Computed values

Formula, Space group, System, Theory, Remark, Result
Pt5Ni, #123, no spin, vdW-DF2, -, theoretical electronic band gap 0.0 eV
C12H12CrO6, #146, at 0.5 GPa, PET-OMAD-S+D3(BJ) (machine-learned potential), without LO-TO splitting, highest optical phonon frequency at Γ 3105 cm-1